Computed values

According to LAK on r2SCAN geometries, c-Ge (Fd-3m) at a substitutional Be doping level of 6.8×10²⁰ cm⁻³ (atomic fraction 1.56%) (periodic neutral impurities, r2SCAN lattice of the undoped host, spin-orbit coupling neglected, conduction band minimum taken at the L point) (remark: the same calculation in HSE06 missed its lab check) has a computed band gap change of the undoped host at the same hole concentration in a jellium background of 0.007 eV, an absorption-edge upshift ΔE (undoped host + jellium, same hole concentration p) of 0.859 eV, a hole optical mass in the jellium-doped pure host at equal carrier density of 0.329 m_0 and a bare plasma energy of the undoped host with the same number of holes in jellium of 2.39 eV.

According to TASK on r2SCAN geometries, heavily doped InP (F-43m) with 1.56% substitution of In by Ca ([Ca] = 3.1×10²⁰ cm⁻³) (periodic impurity array (q = 0), undoped r2SCAN+rVV10 latt. params., w/o SOC) (remark: the same calculation in HSE06 missed its lab check) has a computed band gap change of the undoped host at the same hole concentration in a jellium background of 0.007 eV, an absorption-edge upshift ΔE (undoped host + jellium, same hole concentration p) of 0.220 eV, a hole optical mass in the jellium-doped pure host at equal carrier density of 0.488 m_0 and a bare plasma energy of the undoped host with the same number of holes in jellium of 0.931 eV.